Calculated properties

r2SCAN run on ordered In0.5Ga0.5N (space group I-42d) finished: mean electron mass = 0.10 m_e
r2SCAN run on La2WMoC3 (space group Cm) finished: colour CIELAB (L*) = 72, colour CIELAB (a*) = 3, colour CIELAB (b*) = 5, colour CIELAB (C*) = 5
r2SCAN run on MnSnSb (space group Fmmm) finished: states at Fermi level with spin-orbit coupling = 0.49 per eV per atom
r2SCAN+rVV10 shifted to the HSE06 gap run on FrZnBr3 (space group C2/m) finished: refractive index at long wavelengths = 1.79, electronic permittivity = 3.19, refractive index at 589 nm = 1.82, birefringence at long wavelengths = 0.039, birefringence at 589 nm = 0.042, Abbe number = 34
r2SCAN run on Ra2CdReO6 (space group Fm-3m) finished: sizes of spin moments (with spin-orbit coupling, Re) = 0.43 μB, net spin moment (with spin-orbit coupling) = 0.95 μB per formula unit
r2SCAN run on KBaTaO4 (space group I4mm) finished: distance to the next valence band = 0.00 eV
r2SCAN+U run on BaCr2(P2O7)2 (space group P-1) finished: largest spin moment within a sphere = 2.42 μB
r2SCAN run on SrGaP (space group Pnma) finished: volume = 24 Å³/atom
r2SCAN run on Sc3Ni6P5 (space group Pmmn) finished: mean Bader charge (Sc) = 1.63 e, mean Bader charge (Ni) = -0.08 e, mean Bader charge (P) = -0.88 e
r2SCAN shifted to the HSE06 gap run on CaBiCuS3 (space group P2_1/m) finished: refractive index at long wavelengths = 2.80, electronic permittivity = 7.85, refractive index at 589 nm = 3.08, birefringence at long wavelengths = 0.100, birefringence at 589 nm = 0.170, onset of direct absorption at 1 per μm = 2.39 eV
r2SCAN+rVV10 run on C14H13N3O2S (space group P-1) finished: hole mass (along b) = 4.0 m_e
r2SCAN+rVV10 run on C2H9AsN4O4S (space group P-1) finished: electron mass (at 4° from [1−10]) = 2.1 m_e, electron mass (at 7° from c) = 12 m_e, electron mass (at 30° from [110]) = 45 m_e
r2SCAN run on Hf2MoZn (space group P4/mmm) finished: interband ε2 (3 eV) = 20, interband ε2 (5 eV) = 12
r2SCAN run on Ni2Al5 (space group C2/c) finished: elastic constant (C11) = 178 GPa, elastic constant (C12) = 74.0 GPa, elastic constant (C13) = 87.2 GPa, elastic constant (C22) = 178 GPa, elastic constant (C23) = 99.7 GPa, elastic constant (C33) = 214 GPa
r2SCAN run on Ti4GaSnC2 (space group P-6m2) finished: bulk modulus = 149 GPa
HSE06 run on K2PO4 (space group P2_1/c) finished: calculated least direct gap = 5.94 eV, calculated band gap with spin-orbit coupling = 5.86 eV
r2SCAN run on SrZrSi2O7 (space group P21/c) finished: electron density of states mass = 7.1 m_e, effective density of conduction states at 300 K = 4.7e+20 per cm³, distance to the next conduction band = 0.00 eV, hole mass = 6.0 m_e, hole density of states mass = 6.7 m_e, effective density of valence states at 300 K = 4.3e+20 per cm³
r2SCAN run on AgMgScF6 (space group P-31c) finished: nearest neighbours (Mg–F) = 1.99 Å, nearest neighbours (Sc–F) = 2.02 Å, nearest neighbours (Ag–F) = 2.48 Å
r2SCAN run on Mg2Hf (space group I4/mmm) finished: nearest neighbours (Mg–Hf) = 3.13 Å
r2SCAN+rVV10 run on C4H10I3NOPb (space group P212121) finished: calculated least direct gap = 3.67 eV, calculated band gap with spin-orbit coupling = 2.66 eV
r2SCAN run on PtAgAu (space group P3m1) finished: reflectance (450 nm) = 56 %, reflectance (550 nm) = 64 %, reflectance (633 nm) = 67 %, reflectance (650 nm) = 67 %
r2SCAN+U run on CuHgPu2O8 (space group P2/m) finished: energy above hull = 148 meV/atom, density = 8.99 g/cm³
r2SCAN+U+rVV10 run on Fe2IrBr8 (space group Cm) finished: net moment = 0.0 μB/atom
r2SCAN with spin–orbit coupling run on CaB3O5(OH) (space group Pna21) finished: valence spin splitting = 0.00 meV, conduction spin splitting = 0.00 meV
r2SCAN shifted to the HSE06 gap with spin–orbit coupling run on W2MoTe6 (space group P-6m2) finished: refractive index at long wavelengths = 3.75, electronic permittivity = 14.0, refractive index at 589 nm = 4.37, birefringence at long wavelengths = 0.839, birefringence at 589 nm = 0.992, onset of direct absorption at 1 per μm = 1.17 eV
r2SCAN+rVV10 run on Rb3K2NaBr6 (space group C2/m) finished: electron density of states mass = 0.38 m_e, effective density of conduction states at 300 K = 5.8e+18 per cm³, distance to the next conduction band = 1.93 eV, hole mass = 3.3 m_e, hole density of states mass = 4.9 m_e, effective density of valence states at 300 K = 2.7e+20 per cm³
r2SCAN run on Sr2Pd3As3 (space group Immm) finished: elastic constant (C44) = 38.5 GPa, elastic constant (C55) = 38.7 GPa, elastic constant (C66) = 32.1 GPa
r2SCAN run on Sr2Pt4ZnGe3 (space group P-4m2) finished: unscreened plasma energy of free electrons = 4.53 eV, least unscreened plasma energy over polarisations = 3.68 eV, lowest plasmon = 13.89 eV, plasmonic quality −ε1/ε2 at 633 nm = 0.58, sunlight absorbed by an opaque piece = 38 %, daylight through a 10 nm film = 37 %
r2SCAN run on ScHfAu4 (space group P4/mmm) finished: shear modulus = 60.2 GPa, Young's modulus = 160 GPa, Poisson ratio = 0.33, density = 15.3 g/cm³, hydrostatic bulk modulus = 152 GPa, universal anisotropy index = 1.7
r2SCAN run on Ba2Au4In3Ge (space group P-4m2) finished: absorption of a small sphere in water (400 to 700 nm) = 26 μm²/μm³, absorption of a small sphere in water (700 to 1350 nm) = 4.6 μm²/μm³
r2SCAN run on Zn12Bi (space group I4/mmm) finished: interband ε2 (0.5 eV) = 247, interband ε2 (0.75 eV) = 172, interband ε2 (1 eV) = 101, interband ε2 (1.25 eV) = 61, interband ε2 (1.5 eV) = 46, interband ε2 (2 eV) = 27
r2SCAN run on Sr2Au2Ga (space group C2/c) finished: quadrupole coupling size (Ga) = 4.21 MHz, highest NQR line (Ga) = 2.33 MHz